Calculated properties

[PBE] WNb2 (P-3m1), -0.5% biaxial strain in the (0001) plane: electronic density of states near the Fermi level (within about 0.2 eV) = 0.939 states/eV per atom, energy relative to the unstrained structure = 0.220 meV atom⁻¹, mean in-plane normal stress in the tension-positive convention = -0.844 GPa
[PBEsol] SrAu2As2 (P4/nmm): formation energy = -0.53 eV per atom